Calculated properties

In4Se3S [P63mc]
functional: AMSET without the carriers' screening of phonons (r2SCAN's bands fitted to HSE06's, with spin-orbit coupling)
relative contribution of polar optical phonons to electron scattering in the pure crystal at 900 K: 93 %
ratio of the maximum n-type power factor along the best axis to the worst-axis power factor at the same carrier concentration (AMSET, 900 K): 1.8
peak n-type thermoelectric power factor S²σ at 900 K along the most favorable axis, from AMSET: 5.1 μW/(cm K²)
electrical conductivity at an electron concentration of 10¹⁹ cm⁻³ and 900 K (AMSET): 93 S/cm
μe (n = 10¹⁹ cm⁻³, 900 K, AMSET): 58 cm²/Vs

EuGe2-type CaSi2 [P-3m1], (01-11) surface
functional: r2SCAN
electron work function: 3.96 eV

tetragonal La1 Pt2 Si2 [P4/nmm], (100) surface plane
functional: r2SCAN
electron work function: 3.98 eV

TaZnAl [Cmcm]
functional: r2SCAN
enthalpy of formation: -0.34 eV atom⁻¹

chalcopyrite AgAlS2
functional: G₀W₀@r2SCAN (with r2SCAN's spin-orbit coupling added)
theoretical Eg,dir − Eg (G0W0+SOC): 0.00 eV

wolframite-type GaTaO4 [P2/c]
functional: r2SCAN
enthalpy of formation: -2.69 eV atom⁻¹

trigonal O2 Pb3 Sr9 [P-3m1], (01-12) surface plane
functional: r2SCAN
VBM depth below vacuum: 2.00 eV

orthorhombic Ba1 Cl4 Zn1 [Pnna]
functional: HSE06+D3
net spin moment: 0.00 μ_B/atom

monoclinic Ba3 Pb7 Tl4 [C2/m]
functional: r2SCAN
V/N: 34.5 A^3/atom

cubic Ca1 Cu2 In1 [Fm-3m]
functional: r2SCAN
density ρ: 6.40 g/cm³
decomposition energy ΔEd (compound minus competing phases): 164 meV atom⁻¹
atomization energy per atom: 3.21 eV atom⁻¹
electronic density of states at the Fermi level N(EF): 0.43 per eV per atom

Sc2Ir [Fd-3m]
functional: r2SCAN, intrinsic part, bands filled at 300 K
unconventional spin Hall conductivity (r²SCAN, spin polarisation along the spin flow): 0 ħ/e S/cm
intrinsic spin Hall conductivity calculated with r²SCAN: -28 ħ/e S/cm

orthorhombic Al1 Ca1 Mg1 [Cmcm]
functional: r2SCAN
bulk modulus K: 43 GPa